DFT results

crystal & space group & method & remark & result \\
\hline
Y3RhGa3Sn2 & P-62m & r²SCAN & - & Y-4d N(E$_{F}$) per eV per Y atom 0.45; Rh-4d N(E$_{F}$) per eV per Rh atom 0.51; Ga-4s N(E$_{F}$) per eV per Ga atom 0.080; Ga-4p N(E$_{F}$) per eV per Ga atom 0.16; Sn-5s N(E$_{F}$) per eV per Sn atom 0.040; Sn-5p N(E$_{F}$) per eV per Sn atom 0.11 \\
intermetallic Y$_{5}$RuIn$_{4}$ & P4/mmm & r²SCAN & metallic, and in good metals electrons carry most of the heat & ratio of bulk to shear moduli (K/G) 3.26; longitudinal sound velocity v$_{L}$ 3.83 km/s; shear-wave speed c$_{s}$ 1.79 km/s; average sound speed v$_{avg}$ 2.01 km/s; Debye temp. 204 K; lower limit of lattice thermal conductivity 0.48 W m⁻¹ K⁻¹ \\
strontium platinum zinc nitride Sr$_{2}$PtZnN & P2$_{1}$/m & r²SCAN & - & C$_{44}$ 23.0 GPa; C$_{55}$ 25.1 GPa; C$_{66}$ 25.8 GPa; C$_{15}$ 5.4 GPa; C$_{25}$ 1.2 GPa; C$_{35}$ 8.2 GPa \\
intermetallic Mo$_{3}$Fe & Cmmm & r²SCAN & - & average Mo Bader charge 0.02 e; average Fe Bader charge -0.07 e \\